GdNiAl in P-62m, #189 by DFT-PBEsol -> EPC constant λ for minority-spin electrons 0.42, λtr (minority spin) 0.42
NiIr2 in Immm, #71 by DFT-r2SCAN -> electron-phonon coupling parameter λep 0.37, Σλ_ν/λ for the three lowest phonon branches (ν = 1–3) 41 %, SC transition temperature (Tc) 0.17 K, anisotropic superconducting transition temperature 0.24 K, critical temperature Tc estimated with McMillan's equation 0.19 K, Tc^AD 0.20 K
Nb2BN in Cmcm, #63 by DFT-r2SCAN -> electron-phonon coupling parameter λep 0.58, Σλ_ν/λ for the three lowest phonon branches (ν = 1–3) 42 %, SC transition temperature (Tc) 3.4 K, anisotropic superconducting transition temperature 11 K, critical temperature Tc estimated with McMillan's equation 4.0 K, Tc^AD 4.1 K
D022 TaGa3 by PBEsol+SOC -> electron-phonon coupling parameter λep 0.15, Σλ_ν/λ for the three lowest phonon branches (ν = 1–3) 36 %, SC transition temperature (Tc) 0.00 K, anisotropic superconducting transition temperature 0.00 K, γ (with electron-phonon mass enhancement) 1.7 mJ/(K² mol of formula units), Fermi-level density of states g(EF) summed over spin 0.16 per eV per atom